C49 ZrSi₂, neutral point defect V(Zr), Si-rich limit, 30-atom supercell by WC (remark: doubtful: it includes the strain energy of another functional's geometry) -> ΔEf 1.8 eV